At the scalar-relativistic PBE0 level, the isolated neutral O–Cd diatomic system (ΔE = E_pair − ΣE_atom, lowest electronic state identified) (remark: not checked against measurements) shows an interaction energy (0.5 Å apart) of 778.7 eV, an interaction energy (0.6 Å apart) of 427.2 eV, an interaction energy (0.7 Å apart) of 244.7 eV, an interaction energy (0.8 Å apart) of 145.9 eV, an interaction energy (0.9 Å apart) of 89.14 eV and an interaction energy (1 Å apart) of 54.79 eV.